First-principles data

Within r²SCAN+rVV10//rev-vdW-DF2, OH adlayer on the Al/Co-terminated CoAl(110) surface (0.91 nm² surface supercell) (remark: not checked against measurements; the surface itself rearranges; the energy of spin polarization is rev-vdW-DF2's; the slab's lower magnetic state isn't used) is found to have a mean formation energy per adsorbate (17.6 per nm², against H2O(g) and H2(g)) of -0.80 eV.
Within r²SCAN + SOC + Boltzmann transport with a constant relaxation time, LuNi4Sn [F-43m] (r2SCAN structure) (remark: the same calculation in r2SCAN missed its lab check on Hall coefficients for a constant mean free path) is found to have an ordinary weak-field Hall coefficient at 295 K (negative if electron-like) of 2.31 ×10⁻¹⁰ m³/C.
Within transition-state theory on HSE06-D3(BJ)//r²SCAN+rVV10, the reaction [C4H9S]* + MoCl5 → Cl* + [C4H9S]MoCl4 at a full inhibitor layer of butanethiol (bound by BuSH + OH* → C4H9S* + H2O; 4.1 per nm²), less one molecule per cell, on a-MoO3 surface (4.1 OH nm⁻²) representing the native oxide of molybdenum (A = 1.46 nm², P = 10 Pa) (remark: not checked against measurements; one patch of a glass that a learned potential made; with estimated vibrations) is found to have a log10 of the rate constant of the reaction from the adsorbed state in s⁻¹ (400 °C) of 6.9.
Within DFT-LDA, polar Pca2₁ ZrO2 with cation-site fractions of 3.12% In and 3.12% Nb (fully relaxed (zero stress), one Zr30InNbO64 SQS realization, single ferroelectric domain, Voigt axes 1 ∥ long lattice vector and 3 ∥ P counted from fluorite) (remark: not checked against measurements) is found to have a piezoelectric constant d33 of -3.4 pm/V, a piezoelectric constant d31 of -1.3 pm/V, a piezoelectric constant d32 of -2.8 pm/V, a piezoelectric constant d15 of -2.2 pm/V, a piezoelectric constant d24 of 9.1 pm/V and a piezoelectric constant d33,f of a clamped film (along c) of -4.82 pm/V.
Within PBEsol ΔSCF on r²SCAN+rVV10 geometries, a C atom (in C6O6W; bonded to O and W, and to N of the surface) of reacted W(CO)6 (inserted into a surface Si-N bond) on amorphous Si3N4 with 4.3 NH2 and 4.3 NH per nm² (coverage 0.86 per nm²) (remark: its lab check passed, but had no case like this; one small patch, and a learned potential made the glass; the surface is metastable, as it has a lower form; other products may be lower; less sure, as electrons probably drifted into a level that the hole pulls down) is found to have a core-level C 1s binding energy (from the vacuum level of the adsorbate-free surface, calibrated to one measured line) of 290.43 eV.
Within ωB97X-D3(BJ), gaseous MoO2Cl2(py) (name: dichlorodioxo(pyridine)molybdenum) is found to have a Hirshfeld charge on the Mo atom of 0.84 e, a Hirshfeld charge on each O atom of -0.32 e, a least positive Hirshfeld charge on one Cl atom of -0.25 e, a most positive Hirshfeld charge on one Cl atom of -0.22 e and a Hirshfeld charge on the pyridine ligand of 0.28 e.
Within DD-PBE0 on HSE06 geometries, a vacancy of O in cubic Y2O3 [Ia-3] (charge +1, spin 1/2, about C1 symmetry, nucleus: O with 4 Y at 2.24 to 2.34 Å, 2.31 Å from the atom with the most spin) is found to have an isotropic ¹⁷O hyperfine coupling a of -7.54 MHz, an axial ¹⁷O hyperfine coupling b (A∥ = a + 2b) of -1.85 MHz, a quadrupole coupling eQVzz/h of ¹⁷O of -0.98 MHz and a net spin on the atom (in its Voronoi cell) of 0.032 electrons.
Within RPBE on rescaled r²SCAN geometries, an extra H atom in amorphous Ir45Ta55 (mean over cells, most stable site half filled in equilibrium with ideal H2 gas) (remark: the same calculation in r2SCAN missed its lab check on diffusion barriers; a learned potential made the glass) is found to have a log10 of the gas pressure in bar (25 °C) of -0.7, a log10 of the gas pressure in bar (100 °C) of 0.9 and a log10 of the gas pressure in bar (400 °C) of 3.6.